{"formula": "the reaction Ru(EtCp)2(g) + 1/3 CH3CH(CH3)OH(g) → Ru(s) + 1/3 CH3C(CH3)O(g) + 14/3 CH3CCH(g)", "xc": "optB88-vdW//rev-vdW-DF2", "remark": "this method missed its lab check, putting depositions too far uphill", "electronic energy change of the reaction, ΔE [eV]": 8.37, "free energy of reaction, ΔG_r, at 200 °C and a partial pressure of 1 bar for each gas [eV]": 4.49, "free energy of reaction, ΔG_r, at 300 °C and a partial pressure of 1 bar for each gas [eV]": 3.77, "free energy of reaction, ΔG_r, at 400 °C and a partial pressure of 1 bar for each gas [eV]": 3.05}
{"formula": "reaction MoOF4(g) + 19/9 CH3CH(CH3)OH(g) → Mo(s) + 2 CH3C(CH3)O(g) + 1/3 CO2(g) + 4/9 H2O(g) + 4 HF(g)", "xc": "optB88-vdW//rev-vdW-DF2", "remark": "this method missed its lab check, putting depositions too far uphill", "electronic energy change of the reaction, ΔE [eV]": 3.42, "free energy of reaction, ΔG_r, at 200 °C and a partial pressure of 1 bar for each gas [eV]": 0.59, "free energy of reaction, ΔG_r, at 300 °C and a partial pressure of 1 bar for each gas [eV]": 0.05, "free energy of reaction, ΔG_r, at 400 °C and a partial pressure of 1 bar for each gas [eV]": -0.49}